First-principles data

formula, space group, case, functional, calculated VBM–CBM gap [eV]
TlCu3O2, P2, at 5 GPa, hybrid DFT (HSE06), 0.38
NaGa₄, I4/mmm, -, hybrid DFT (HSE06), 0.00